Computed values

With PBE0-D3(BJ)//ωB97X-D3(BJ), we obtain for the product complex of the gas-phase ligand exchange Ti(N(CH3)2)4 + Si2H6 → TiH(N(CH3)2)3 + CH3N(CH3)SiH2SiH3 (S = 0) (remark: not checked against measurements) an enthalpy at 298 K relative to the separated reactants of 19.1 kJ/mol.
With ωB97M-V//ωB97X-D3(BJ), we obtain for the reactant complex of the gas-phase abstraction MoO2Br2 + CH3 → MoO2Br + CH3Br (doublet) (remark: not checked against measurements) an enthalpy at 298 K relative to the separated reactants of -7.0 kJ/mol.
With PBE0-D3(BJ)//ωB97X-D3(BJ), we obtain for the reactant complex of the gas-phase abstraction Ir(acac)(CO)2 + OH → Ir(CH3C(O)CHC(CH2)O)(CO)2 + H2O (doublet; acac: acetylacetonate) (remark: not checked against measurements) an enthalpy at 298 K relative to the separated reactants of -98.9 kJ/mol.
Calculations on the product complex of the gas-phase ligand exchange Rh(CH2CHCH2)3 + Si2H6 → RhH(CH2CHCH2)2 + CH2CHCH2SiH2SiH3 (singlet) with PW6B95-D3(BJ)//ωB97X-D3(BJ) (remark: not checked against measurements) yield an enthalpy at 298 K relative to the separated reactants of -21.0 kJ/mol.
Calculations on the reactant complex for gas-phase abstraction from AlF3 by CH3 to give AlF2 and CH3F (calculated as a doublet) with PW6B95-D3(BJ)//ωB97X-D3(BJ) (remark: not checked against measurements) yield an enthalpy at 298 K relative to the separated reactants of -49.2 kJ/mol.
With PW6B95-D3(BJ)//ωB97X-D3(BJ), we obtain for the reactant complex of the gas-phase protolysis Rh(Me-amd)(CO)2 + HCl → RhCl(CO)2 + HMe-amd (singlet; HMe-amd: N,N'-dimethylacetamidine, Me-amd: N,N'-dimethylacetamidinate) (remark: not checked against measurements) an enthalpy at 298 K relative to the separated reactants of -28.0 kJ/mol.
Calculations on an intermediate of the gas-phase reaction SiCl(CH3)3 + Si(NH2)(OSiH3)3 → Si(CH3)3(NH2) + SiCl(OSiH3)3 (singlet, whose only reacting bonds are the old Si-N and the new Si-N; second reactant: a molecular model of an amino group on oxide; surface modeled: silicon oxynitride) with ωB97M-V//ωB97X-D3(BJ) (remark: not checked against measurements) yield an enthalpy at 298 K relative to the separated reactants of 17.2 kJ/mol.
With r2SCAN-D4//ωB97X-D3(BJ) (ωB97X-V for some structures), we obtain for the reactant complex of the gas-phase abstraction Ru(CH2CHCHCH2)(PhEt) + OH → Ru(cyclo[C(CHCH3)CHCHCHCHCH])(CH2CHCHCH2) + H2O (doublet; PhEt: ethylbenzene) (remark: not checked against measurements) an enthalpy at 298 K relative to the separated reactants of -151.5 kJ/mol.
Calculations on the reactant complex of the gas-phase oxidative addition RhCp(CO) + SiH2Cl2 → RhH(SiHCl2)Cp(CO) (S = 0) with r2SCAN-D4//ωB97X-D3(BJ) (remark: not checked against measurements) yield an enthalpy at 298 K relative to the separated reactants of -96.1 kJ/mol.
With r2SCAN-D4//ωB97X-D3(BJ), we obtain for the reactant complex of the gas-phase oxidative addition Rh(C2H4)(acac) + SiH2Cl2 → RhH(SiHCl2)(C2H4)(acac) (singlet; acac: acetylacetonate) (remark: not checked against measurements) an enthalpy at 298 K relative to the separated reactants of -83.3 kJ/mol.
With PW6B95-D3(BJ)//ωB97X-D3(BJ), we obtain for the product adduct in the gas-phase ligand-exchange reaction of AlF3 with AlCl3 to give AlClF2 and AlCl2F (S = 0) (remark: not checked against measurements) an enthalpy at 298 K relative to the separated reactants of -193.8 kJ/mol.
Calculations on the reactant complex of the gas-phase oxidative addition W(CO)5 + SiH2Cl2 → W(SiH2Cl)Cl(CO)5 (singlet) with r2SCAN-D4//ωB97X-D3(BJ) (remark: not checked against measurements) yield an enthalpy at 298 K relative to the separated reactants of -85.2 kJ/mol.
With r2SCAN-D4//ωB97X-D3(BJ), we obtain for the product complex of the gas-phase protolysis IrCp(CO)2 + HCl → IrCl(CO)2 + CpH (S = 0) (remark: not checked against measurements) an enthalpy at 298 K relative to the separated reactants of -34.3 kJ/mol.
Calculations on the reactant complex of the gas-phase protolysis NbCl5 + HCOOH → Nb(HCOO)Cl4 + HCl (singlet) with r2SCAN-D4//ωB97X-D3(BJ) (remark: not checked against measurements) yield an enthalpy at 298 K relative to the separated reactants of -76.7 kJ/mol.
With ωB97M-V//ωB97X-D3(BJ), we obtain for an intermediate of the gas-phase protolysis Ir(acac)(cod) + HI → Ir(cod)I + Hacac (singlet, whose only reacting bonds are the old Ir-O and the new Ir-I, off the path; Hacac: acetylacetone (enol), acac: acetylacetonate, cod: 1,5-cyclooctadiene) (remark: not checked against measurements) an enthalpy at 298 K relative to the separated reactants of -90.8 kJ/mol.
With ωB97M-V//ωB97X-D3(BJ), we obtain for the pre-reactive complex for the protonolysis reaction InF3 + HCOOH → In(HCOO)F2 + HF in the gas phase (S = 0) (remark: not checked against measurements) an enthalpy at 298 K relative to the separated reactants of -143.2 kJ/mol.
With PW6B95-D3(BJ)//ωB97X-D3(BJ), we obtain for the product adduct in the gas-phase ligand-exchange reaction of CoCl2 with AlH3 to give CoHCl and AlH2Cl (quartet state) (remark: not checked against measurements) an enthalpy at 298 K relative to the separated reactants of -156.5 kJ/mol.
With ωB97M-V//ωB97X-D3(BJ), we obtain for an intermediate complex in the ligand exchange MoOF4 + AlCl3 → MoOClF3 + AlCl2F in the gas phase (singlet, both breaking and forming bonds present) (remark: not checked against measurements) an enthalpy at 298 K relative to the separated reactants of -106.7 kJ/mol.
With PBE0-D3(BJ)//ωB97X-D3(BJ), we obtain for the reactant complex of the gas-phase ligand exchange Ir(acac)(CO)2 + Al(CH3)3 → Ir(CH3)(CO)2 + Al(acac)(CH3)2 (singlet; acac: acetylacetonate) (remark: not checked against measurements) an enthalpy at 298 K relative to the separated reactants of -46.5 kJ/mol.
Calculations on the product complex of the gas-phase abstraction RuOF4 + SiCl3 → RuOF3 + SiCl3F (doublet) with PBE0-D3(BJ)//ωB97X-D3(BJ) (remark: not checked against measurements) yield an enthalpy at 298 K relative to the separated reactants of -369.6 kJ/mol.
With ωB97M-V//ωB97X-D3(BJ), we obtain for the product complex of the gas-phase ligand exchange TiCl4 + Al(N(CH3)2)3 → Ti(N(CH3)2)Cl3 + Al(N(CH3)2)2Cl (singlet) (remark: not checked against measurements) an enthalpy at 298 K relative to the separated reactants of -207.0 kJ/mol.
Calculations on the reactant complex of the gas-phase oxidative addition Rh(MeCp) + H2O → RhH(MeCp)(OH) (in the S = 1 spin state) with r2SCAN-D4//ωB97X-D3(BJ) (remark: not checked against measurements) yield an enthalpy at 298 K relative to the separated reactants of -69.5 kJ/mol.
Calculations on the reactant complex of the gas-phase reaction CH3C(O)OH + Si(OH)(OSiH3)3 → H2O + Si(OSiH3)3(OC(O)(CH3)) (singlet; second reactant: a molecular model of a lone silanol; surface modeled: silica) with ωB97M-V//ωB97X-D3(BJ) (remark: not checked against measurements) yield an enthalpy at 298 K relative to the separated reactants of -45.0 kJ/mol.
Calculations on the product complex of the gas-phase reaction Ru(C2H5)Cp(CO)2 + Si(O)(OSiH3)3 → Ru(C2H4)Cp(CO)2 + Si(OH)(OSiH3)3 (doublet; second reactant: a molecular model of a non-bridging oxygen, which is an Si-O radical; surface modeled: silica) with PW6B95-D3(BJ)//ωB97X-D3(BJ) (remark: not checked against measurements) yield an enthalpy at 298 K relative to the separated reactants of -159.3 kJ/mol.
With ωB97M-V//ωB97X-D3(BJ), we obtain for the pre-reactive complex for the protonolysis reaction MoOCl4 + CH3OH → MoO(CH3O)Cl3 + HCl in the gas phase (S = 0) (remark: not checked against measurements) an enthalpy at 298 K relative to the separated reactants of -67.8 kJ/mol.
With PBE0-D3(BJ)//ωB97X-D3(BJ), we obtain for the post-reactive complex in the gas-phase abstraction reaction of RuF5 with SiH3 to give RuF4 and SiH3F (quintet) (remark: not checked against measurements) an enthalpy at 298 K relative to the separated reactants of -398.3 kJ/mol.
With PW6B95-D3(BJ)//ωB97X-D3(BJ), we obtain for the exit-channel complex of the protolysis Pt(CH2CHCH2)2(g) + CH3OH(g) → Pt(CH2CHCH2)(CH3O)(g) + CH3CHCH2(g) (S = 0) (remark: not checked against measurements) an enthalpy at 298 K relative to the separated reactants of -4.9 kJ/mol.
With PBE0-D3(BJ)//ωB97X-D3(BJ), we obtain for the reactant-side complex of the vapor-phase reaction between Mo(CO)5 and HOSiH2OSiH2OH that produces MoH(OSiH2OSiH2OH)(CO)5 (singlet; second reactant: a molecular model of a pair of neighbouring silanols; surface modeled: silica) (remark: not checked against measurements) an enthalpy at 298 K relative to the separated reactants of -92.2 kJ/mol.
With PW6B95-D3(BJ)//ωB97X-D3(BJ), we obtain for the product complex of the gas-phase ligand exchange WOCl4 + Al(CH3)3 → WO(CH3)Cl3 + Al(CH3)2Cl (singlet) (remark: not checked against measurements) an enthalpy at 298 K relative to the separated reactants of -144.9 kJ/mol.
With ωB97M-V//ωB97X-D3(BJ), we obtain for an intermediate of the gas-phase ligand exchange Mo(CH2CHCH2)Cp(CO)2 + Al(CH3)3 → Mo(CH2CHCH2)(CH3)(CO)2 + Al(CH3)2Cp (singlet, both breaking and forming bonds present) (remark: not checked against measurements) an enthalpy at 298 K relative to the separated reactants of 91.5 kJ/mol.
With PW6B95-D3(BJ)//ωB97X-D3(BJ), we obtain for the reactant complex (RC) for WCl5 + HOSiH2OSiH2OH → W(OSiH2OSiH2OH)Cl4 + HCl in the gas phase (doublet; second reactant: a molecular model of a pair of neighbouring silanols; surface modeled: silica) (remark: not checked against measurements; strong spin-orbit coupling is left out) an enthalpy at 298 K relative to the separated reactants of -83.1 kJ/mol.
Calculations on the product complex of the gas-phase ligand exchange SiH(N(CH3)2)3 + AlH3 → SiH2(N(CH3)2)2 + AlH2(N(CH3)2) (singlet) with PW6B95-D3(BJ)//ωB97X-D3(BJ) (remark: not checked against measurements) yield an enthalpy at 298 K relative to the separated reactants of -126.0 kJ/mol.